## strontium palladium oxide (Sr<sub>2</sub>PdO<sub>3</sub>) [No. 71]
r2SCAN results
bulk modulus: 110 GPa

## intermetallic CaMg<sub>8</sub>Ga<sub>4</sub> [No. 139]
r2SCAN+rVV10 results
bulk modulus: 48 GPa

## Ca12V7ReO32 [P1]
r2SCAN results
bulk modulus: 84 GPa

## Pt2S3 [C2/m]
r2SCAN+D4 results
bulk modulus: 56 GPa